When GaAlGeO5 (Cc, no. 9) is calculated with r²SCAN, the energy of formation is -2.34 eV/atom.